Computed values

* post-reaction complex for the gas-phase ligand metathesis Al(CH3)2Cl + Si2H6 → AlH(CH3)Cl + CH3SiH2SiH3, total electron spin 0: ωB97M-V//ωB97X-D3(BJ) (remark: not checked against measurements) ΔH_298 with respect to the isolated reactants -20.4 kJ mol⁻¹
* 6-atom Sn cluster on bare β-Mo2N(001), minimum-energy configuration found, non-reacted with the surface: PBEsol (remark: the same calculation in r2SCAN+rVV10 missed its lab check) energy gain per atom on clustering of isolated adatoms (positive if clustering is favourable) -0.20 eV, detachment energy of one atom to an isolated adatom -0.64 eV, energy to split into supported clusters of 4 and 2 atoms -0.02 eV, energy to split into supported clusters of 3 and 3 atoms -0.18 eV
* In-Ga-Zn oxide (amorphous, 1:1:2 metal atomic ratio), O atom (bonded to 1 In and 2 Ga at 1.80 to 2.09 Å), pristine, quenched model 2: HSE06 on r2SCAN geometries (remark: such values missed their lab check; a learned potential made the glass) ¹⁷O NMR quadrupolar coupling parameter C_Q 4.07 MHz
* the product complex of the gas-phase reaction Ru(EtCp)2 + SiH(NH2)3 → RuH(EtCp) + Si(NH2)3(cyclo[C(CH2CH3)CHCHCHCH]), singlet; second reactant: a molecular model of a hydride on nitride; surface modeled: silicon nitride: PW6B95-D3(BJ)//ωB97X-D3(BJ) (remark: not checked against measurements) ΔH_298 with respect to the isolated reactants 101.8 kJ mol⁻¹
* 1T-HfS2 (P-3m1, trigonal), Ta incorporated on the Hf sublattice (Ta(Hf)): DD-RSH-CAM (remark: a charge may not be stable; this method missed its lab check on levels) ZPL energy for hole capture by the 0 charge state 1.59 eV, relaxation energy E_rel (hole capture, initial charge 0) 0.32 eV, mean energy of the phonons coupled to hole capture by a centre of charge 0 34 meV, Huang–Rhys factor (lower bound) for hole capture in the 0 charge state 9.4, ΔEb (classical, nonradiative hole capture, q = 0) 1.24 eV, photoluminescence peak energy for radiative recombination of a valence-band hole with the defect in charge state 0 1.27 eV
* wurtzite ZnO alloyed with Mg at 66.7% of the cation sites, (0001) growth plane, -3% biaxial strain, disorder represented by a single quasi-random Mg32Zn16O48 supercell: LDA (remark: the same calculation in r2SCAN+rVV10 missed its lab check) ε∞ perpendicular to c 3.40, ε∞ (E ∥ c) 3.51
* monoclinic HfO2 (P2_1/c, monoclinic), As hopping between interstitial positions, path: the lowest for long-range travel along one line, charge +3: HSE06 (remark: not checked against measurements) migration energy barrier 3.40 eV, activation volume for migration (positive when the barrier increases with pressure) 4.2 Å^3, dE_m/dε for in-plane biaxial strain, (001) plane (ε > 0 in tension) -58 meV/%, strain sensitivity of the diffusion (migration) barrier, ∂Em/∂ε, uniaxial stress along [100], tension positive -6 meV/%
* bare Cu(111) slab, reaction Hf(NMe2)4 → C8H23HfN4* + H* (by C-H scission; Hf(NMe2)4 = tetrakis(dimethylamido)hafnium) at a full inhibitor layer of thiophene (bound by thiophene → C4H3S* + ½ H2; 4.7 per nm²), less one molecule per cell,, cell footprint 1.48 nm²: optB88-vdW//r2SCAN+rVV10 (remark: not checked against measurements) TS energy relative to separated reactants 0.21 eV, barrier height measured from the adsorbed state 1.23 eV
* wz-AlN:B (16.7 at.% of cations) with B in unbroken [0001] columns, unstressed, Al40B8N48 simulation cell, collective (uniform) polarization switching through a layered hexagonal intermediate structure: LDA (remark: the same calculation in r2SCAN+rVV10 missed its lab check; real films switch at far lower fields) forward intrinsic coercive field (maximum-slope estimate from the switching path) 36.9 MV/cm, backward intrinsic coercive field (maximum-slope estimate from the switching path) 36.9 MV/cm
* ZnInGaO4 (R3m, rhombohedral), Br incorporated on the O sublattice (Br(O)), Wyckoff 3a site, coordinated by 1 Ga and 3 Zn, mean neighbour distance 1.98 Å: DD-RSH-CAM nearest-neighbour Br–Zn distance, charge state +1 2.40 Å, off-center distance of the Br dopant, charge state +1 0.32 Å
* initially bare Si0.5Ge0.5(100), with buckled dimers (p(2×2)), after adsorbing 1.6 F per nm², reaction HF(g) → F(surface) + 1/2 H2(g), simulation cell with a 1.23 nm² cross-section parallel to the surface: rev-vdW-DF2//r2SCAN+rVV10 (remark: r2SCAN+rVV10 missed its lab check on metals; one random arrangement of the alloy) mean energy change of the reaction on going from zero to this coverage -1.62 eV
* elementary step SiHF2* + * → SiF2* + H* on C54-TiSi2(111) with Si termination: rev-vdW-DF2 (remark: this method missed its lab check) transition-state energy relative to the adsorbed reactant 0.24 eV
* low-k organosilicate glass (SiCOH) with a 1:1 CH3:Si ratio (Si22C22O33H66 supercell), reaction Si-CH3 + NH3 → Si-NH2 + CH4 of one molecule with one Si-CH3 bond, at a typical Si–C linkage of 1.84 Å, target Si bonded to 3 O and 1 C, leaving C to 3 H and 1 Si, with Si–C–X angles of 109°, 111° and 113°: r2SCAN+rVV10 (remark: barely checked against measurements; the glass is a bond-switching model; probably about 0.2 eV too low, to judge by coupled cluster on molecules) barrier height ΔE‡ relative to the infinitely separated molecule and glass 2.25 eV
* gaseous SnMe3(NEt2), name: (diethylamido)trimethyltin: ωB97X-D3(BJ) Hirshfeld charge of the tin atom 0.54 e, sum of Hirshfeld atomic charges within each CH3 ligand -0.12 e, stockholder (Hirshfeld) charge of the diethylamido ligand -0.17 e
* diamond cubic Si, substitutional Al paired with Ni at an interstitial site (Al(Si)–Ni(i)), ground-state structure at each charge state q: r2SCAN Ω_rel for q = -1 with EF at the valence-band maximum 9.0 Å^3, relaxation volume in charge state -1 with the Fermi level at the conduction band minimum 11.8 Å^3, minimum dE_f/dε over defect orientations for biaxial tensile strain in the (001) plane, q = -1, EF at the VBM -73 meV/%, maximum dE_f/dε over defect orientations for biaxial tensile strain in the (001) plane, q = -1, EF at the VBM -61 meV/%, minimum ∂E_form/∂ε over orientations, uniaxial tension along [110] with lateral relaxation, charge state -1, Fermi level at Ev -46 meV/%, max. dE_f/dε over orientations (uniaxial stress ∥ [110], tensile ε > 0, q = -1, EF = E_VBM) -11 meV/%
* native oxide of molybdenum, modeled as amorphous MoO3 with 4.1 OH per nm², reaction O-H* + HfCl4 → O-HfCl3* + HCl at a full inhibitor layer of (dimethylamino)trimethylsilane (bound by SiMe3(NMe2) + H* → SiC3H9* + C2H7N; 2.7 per nm²), surface cell area 1.46 nm², p = 10 Pa: transition-state theory on rev-vdW-DF2//r2SCAN+rVV10 (remark: not checked against measurements; a surface atom is drawn up, over an unknown barrier; from a constrained structure, not a true saddle; one patch of a glass that a learned potential made; the products lie above the transition state; with estimated vibrations) base-10 logarithm of the per-site net rate in s⁻¹ at 150 °C, assuming no competing reactions -0.9, base-10 logarithm of the per-site net rate in s⁻¹ at 250 °C, assuming no competing reactions -0.3, base-10 logarithm of the per-site net rate in s⁻¹ at 350 °C, assuming no competing reactions 0.2
* a shorted capacitor of polar (Pca21) HfO2 (001) between W(110) electrodes, 8 cation planes thick, bcc W strained to fit the film, abrupt single-domain model, polarization counted from cubic fluorite: r2SCAN+rVV10 (remark: not checked against measurements) electrode ε2 (lower principal value, matched to film, tensile +) -0.1 %, highest eigenvalue of the in-plane strain tensor of the electrode matched to the film (tension positive) 1.7 %
* gas-phase dissociative electron attachment e⁻ + SiH2F(NsBu2) → SiHF(NsBu2)⁻ + H: B2GP-PLYP-D3(BJ)//ωB97X-D3(BJ) (remark: not checked against measurements) thermochemical threshold at 0 K 2.62 eV
* In-Ga-Zn oxide (amorphous, 2:3:1 metal atomic ratio), O atom (bonded to 3 In and 1 Zn; 3.69 Å from the defect) at interstitial H (charge +1; as a hydroxyl; nearest metals Ga at 2.4 Å, Ga at 2.7 Å, In at 2.7 Å, Zn at 2.8 Å and Ga at 2.9 Å): r2SCAN (remark: such values missed their lab check; a learned potential made the glass) ¹⁷O NMR quadrupolar coupling parameter C_Q 1.56 MHz, EFG asymmetry parameter η 0.27
* bare NiSi (010) substrate (Pnma axes, b < a, c), surface Si atom (bonded to 4 Ni and Si, and to O of the adsorbate; level with the adsorbate-free surface's top heavy atom) beside intact adsorbed MeOH, θ = 0.89 nm⁻²: PBEsol ΔSCF on r2SCAN+rVV10 geometries (remark: its lab check passed, but had no case like this; the thin slab distorts; the surface is metastable, as it has a lower form) Si 2p3/2 binding energy (referenced to the Fermi level, calibrated to one measured line) 100.18 eV, ΔEB(Si 2p3/2) relative to the substrate line 0.41 eV
* Mo(cyclo-CCHCHCHCHCH)* → Mo* + cyclo-CCHCHCHCHCH* on Mo(111): optB88-vdW//rev-vdW-DF2 (remark: this method puts whole depositions too far uphill) reaction energy for separately adsorbed reactants and products 0.70 eV
* 4H-SiC (P6_3mc, hexagonal), Ru incorporated on the Si sublattice (Ru(Si)), substitutional 2b site bonded to 4 C, mean bond length at the site 1.89 Å, chemical-potential limit that minimises the formation energy, μ_Ru − μ_Ru(elemental) = -0.73 eV, μ_Si − μ_Si(elemental) = -0.59 eV: r2SCAN with HSE06 band edges (remark: not checked against measurements) formation energy in the +2 charge state with the Fermi level at the valence band maximum 2.94 eV, formation energy in the +1 charge state with the Fermi level at the valence band maximum 3.23 eV, formation energy in the 0 charge state with the Fermi level at the valence band maximum 4.15 eV, formation energy in the -1 charge state with the Fermi level at the valence band maximum 6.97 eV, formation energy in the -2 charge state with the Fermi level at the valence band maximum 10.31 eV, formation energy with the Fermi level at midgap 4.15 eV
* aqueous wet-etch step in which two HF together break the Si-O bond of the SiO2 model Si(OSiH3)2F-OSiH3, 3 additional explicit water molecules, 1 M preassociated etchant, associative pathway: ωB97M-V/SMD//B3LYP-D4 (remark: this method missed its lab check) ΔG‡ at 25 °C (maximum rise in G from the reactants or any prior minimum) 57.7 kJ mol⁻¹, common logarithm of the transition-state theory (TST) rate per bond per second with 1 molar pre-associated etchant at 25 °C 2.7
* hydroxylated wurtzite ZnO(0001) (5.6 bridging OH nm⁻²), reaction O-H* + WF6 → O-WF5* + HF (first ligand exchange), cell cross-section 1.08 nm² parallel to the surface: rev-vdW-DF2//r2SCAN+rVV10 (remark: r2SCAN+rVV10 missed its lab check on barriers; a higher saddle may lie on the way; a more strongly bound state lies off this path; other bonds change too; the polar slab has an unscreened field) ΔE‡ (from the adsorbed state) 1.57 eV
* NO adsorbate on Mo5Si3(110), Si-terminated: detailed balance with unit sticking on r2SCAN+rVV10//rev-vdW-DF2 (remark: the same calculation in rev-vdW-DF2 missed its lab check on binding energies) log10 of the desorption rate constant in s⁻¹ at 200 °C -12.9, log10 of the desorption rate constant in s⁻¹ at 300 °C -7.6, log10 of the desorption rate constant in s⁻¹ at 400 °C -4.0
* oxygen-deficient antipolar Pbca HfO2 with cation fractions of 3.12% La and 3.12% Sc compensated by vacancies at 1.56% of the oxygen positions, 0 GPa, Hf30LaScO63 quasirandom supercell, single configuration: r2SCAN+rVV10 average Bader charge of La 2.12 e, average Bader charge of Hf 2.73 e, average Bader charge of Sc 2.14 e, average Bader charge of O -1.37 e
* gas-phase reaction GaMe2(tBu) → GaHMe2 + Me2C=CH2: r2SCAN-D4//PBE0-D3(BJ) (remark: the same calculation in ωB97M-V missed its lab check) one-step activation enthalpy at 298 K 130.2 kJ mol⁻¹
* H migration (inward) at tetragonal WSi2(112) (Si termination), 9.7 hydrogen adatoms per square nanometer (8 per cell), all left on the surface but the most weakly bound, which moves from its best surface site to its best buried site no deeper than 2.15 Å: rev-vdW-DF2 (remark: not checked against measurements) overall classical barrier height (ZPE excluded) 1.60 eV, ZPE-corrected barrier minus uncorrected barrier 0 eV, pre-exponential factor at 300 °C 6.9e+12 s⁻¹
* chromium–krypton neutral-atom pair in isolation, lowest-energy state found, separate α and β spatial orbitals: scalar-relativistic r2SCAN spin-squared expectation value ⟨S²⟩ at 0.6 Å 2.02, spin-squared expectation value ⟨S²⟩ at 0.7 Å 2.01, spin-squared expectation value ⟨S²⟩ at 0.8 Å 0.00, spin-squared expectation value ⟨S²⟩ at 0.9 Å 2.01, spin-squared expectation value ⟨S²⟩ at 1 Å 2.05, spin-squared expectation value ⟨S²⟩ at 1.1 Å 6.02
* β-Si3N4, C incorporated on the N sublattice (C(N)), charge 0, spin 1/2, on the N site with 3 Si at a mean 1.73 Å, about C3h symmetry, nucleus: N with 3 Si at 1.73 Å, 2.85 Å from the atom with the most spin, mean of 3 alike: HSE06 a_iso(¹⁴N) -0.92 MHz, ¹⁴N anisotropic hyperfine constant b (A∥ = a + 2b) -0.09 MHz, ¹⁴N quadrupole coupling constant e²qQ/h -2.32 MHz, EFG asymmetry parameter η 0.17, net unpaired spin inside the atomic Voronoi polyhedron -0.001 electrons, l = 1 component of the spin population in the atom's PAW sphere -0.001 electrons
* amorphous TiO2 with 4.1 OH per nm², reaction [C5H5N]H* + Ru(EtCp)2 → [C5H5N]Ru(EtCp)* + EtCpH (Ru(EtCp)2 = bis(ethylcyclopentadienyl)ruthenium) at a full inhibitor layer of pyridine (bound by pyridine + H* → C5H6N*; 1.4 per nm²), less one molecule per cell,, 1.46 nm² cell: rev-vdW-DF2//r2SCAN+rVV10 (remark: not checked against measurements; one patch of a glass that a learned potential made) TS energy relative to separated reactants 1.22 eV, barrier height measured from the adsorbed state 2.03 eV, ΔE_rxn (separated reactants → adsorbed products) 0.27 eV, reaction energy to the fully separated products, referenced to the separated reactants 0.91 eV
* fluorinated monoclinic ZrO2(-111), with 18.0 F per nm², ligand transfer F* + GaCl3 → Cl* + GaFCl2, which hands Cl to a top Zr atom (originally bonded to 5 F and 3 O), 1.33 nm² cell: transition-state theory on HSE06-D3(BJ)//r2SCAN+rVV10 (remark: r2SCAN+rVV10 missed its lab check on barriers; a higher saddle may lie on the way; a lower path may exist; other bonds change too; the barrier may be largely the molecule's release from another site; the products lie above the transition state; the starting site has a lower form; the surface is metastable, as it has a lower form) log10 of the pseudo-first-order rate constant in s⁻¹ per free site, from the gas at 1 Torr and 250 °C 3.3, log10 of the pseudo-first-order rate constant in s⁻¹ per free site, from the gas at 1 Torr and 350 °C 2.9, log10 of the first-order rate constant in s⁻¹ for reaction of the adsorbed reactant at 150 °C 3.3, log10 of the first-order rate constant in s⁻¹ for reaction of the adsorbed reactant at 250 °C 5.0, log10 of the first-order rate constant in s⁻¹ for reaction of the adsorbed reactant at 350 °C 6.2